Q: What does r2SCAN ΔSCF on r2SCAN+rVV10 geometries give for an S atom (in CH3O3S; bonded to 3 O and C; accepting an H bond from O) of reacted MeSO3H (split into CH3O3S (on Cu) and H (on O)) on clean Cu2O(111) surface (surface coverage 0.81 nm⁻²) (remark: not checked against measurements; another termination may be more stable; the surface is metastable, as it has a lower form; includes a rearrangement of the slab; other products may be lower)?
A: The initial-state part of the S 2p3/2 shift (relative to S bonded to 3 O and C in gaseous MeSO3H) is 0.17 eV.